First-principles data

1. α-cristobalite SiO2(101) with 4.9 single silanols per nm², C atom (in C6H20HfN3O3Zr; bonded to 3 H and N; one of 6 alike) of the adsorbed product of the step Hf-O-H* + Zr(NMe2)4 → Hf-O-Zr(NMe2)3* + HNMe2 (earlier: HfCl4 binds at O-H and loses Cl as HCl, then H2O replaces the grafted group's Cl with OH, releasing HCl (three times)), coverage 0.61 per nm²: r2SCAN ΔSCF on r2SCAN+rVV10 geometries (remark: its lab check passed, but had no case like this; the product may have lower forms) C 1s XPS binding energy referred to the vacuum level of the surface before adsorption and calibrated to a single measured peak 290.76 eV